HSE06 hybrid DFT predicts that Mg3Be2CdTe6 (Cm) (remark: doubtful: it includes the strain energy of another functional's geometry) has an excess enthalpy over a mechanical mixture of P31m Be5CdTe6 and P31m Mg5CdTe6 of 41.88 meV per atom.